Computed values

- NbDy2NaO6 (P21/c): HSE06 (remark: 4f levels left out) calculated E_g 5.29 eV
- SnTi3C2 MAX phase: HSE06 calculated E_g 0.00 eV